Simulation summary

a-Ga-Zn-O (cation ratio Ga:Zn = 1:1), O atom (bonded to 2 Ga and 2 Zn; to 2 Ga and 1 Zn without the defect; 2.49 Å from the defect) at an O vacancy holding one H (charge -1; as H on metal; the missing O was bonded to 2 Ga and 1 Zn; nearest metals Zn at 1.7 Å, Ga at 1.9 Å, Zn at 2.5 Å, Zn at 3.0 Å and Ga at 3.1 Å)
functional: r2SCAN
remark: not checked against measurements; a learned potential made the glass; metals trap two of the electrons; includes a lasting rearrangement of the glass; without the cell's charged background, about 0.2 eV higher per unit of positive charge; with the core hole its sign may differ
O 1s binding energy shift in the initial-state approximation, relative to the O mean in the pristine film: 0.29 eV
defect-induced initial-state shift in the O 1s binding energy of the same atom: 0.06 eV

monoclinic ZrO2 (P2_1/c, #14), H–Ta complex (H_i–Ta_Zr), charge +1, spin 1/2, about C1 symmetry
functional: HSE06
remark: this charge is never the stable one
net unpaired spin on all hydrogen atoms combined: 0.02 electrons
net unpaired spin on all oxygen atoms combined: 0.24 electrons
net unpaired spin on all tantalum atoms combined: 0.66 electrons
net unpaired spin on all zirconium atoms combined: 0.08 electrons

Ga substituting for Si near the Si3N4/GaN interfaces on both polar faces, 1.7 Å into the amorphous Si3N4 from interface 1, the Ga face, (0001), of GaN against Si3N4, at a site bonded to 4 N
functional: r2SCAN
remark: one site in one model; shallow levels aren't counted
preferred charge state in the p-type limit (Fermi level at the GaN VBM): 0.00 e
stable charge q at the GaN conduction-band edge Fermi level position: -1 e

single Sb atom adsorbed at an A-type, square-microfaceted step of Ag(111)
functional: transition-state theory on PBEsol with r2SCAN+rVV10's prefactor
remark: the same calculation in r2SCAN+rVV10 missed its lab check on barriers
terrace hopping rate per path at 25 °C: 7.7e+10 s⁻¹

H elimination from adsorbed Rh(hfac)(CO)2, Rh(hfac)(CO)2* → Rh(CF3C(O)CC(CF3)O)(CO)2* + H*, on Rh(111) at an O precoverage of 7.6 nm⁻², 1.57 nm² cell, hfac: hexafluoroacetylacetonate
functional: rev-vdW-DF2
remark: the layer has a lower arrangement that the search missed; the barrier may be too high, as the path starts above the reactants' lowest state; the surface itself rearranges; the layer rearranges into a higher form than its reference, and a lower one may exist; the search may have missed a lower arrangement of the layer
carbon-hydrogen distance in the activated complex (bond being broken): 1.73 angstrom
magnitude of the imaginary vibrational wavenumber at the saddle point, slab kept rigid: 583 cm^-1
net Bader charge of the adsorbate at the transition state: -0.38 e
zero-point energy correction to the forward activation energy: -0.19 eV

monoclinic HfO2 (P21/c), Lu on Hf's site next to Ti on Hf's site, charge +1, spin 1, about C1 symmetry, nucleus: Hf with 7 O at 2.03 to 2.21 Å, 4.46 Å from the atom with the most spin
functional: r2SCAN on HSE06 geometries
remark: hardly checked against measurements for such a metal; the isotropic part lacks core polarization
¹⁷⁷Hf Fermi contact hyperfine interaction: -8.87 MHz
¹⁷⁷Hf anisotropic hyperfine parameter b (A∥ = a + 2b): 0.55 MHz

rhombohedral BaTiO3 (R3m), K on Ba's site, with the pure elements as reservoirs
functional: HSE06
remark: not checked against measurements
defect formation energy at mid-gap: 3.42 eV
stable charge state q at midgap E_F: -1 e
energy of formation for net charge +1 with the electron chemical potential at the VBM: 4.03 eV
energy of formation for net charge -1 with the electron chemical potential at the VBM: 5.50 eV

reaction of SiHBr3 with H2 to form SiH2Br2 and HBr in the gas phase
functional: CCSD(T)//ωB97X-D3(BJ)
enthalpy change from reactants to products at 298 K: 72.5 kJ mol⁻¹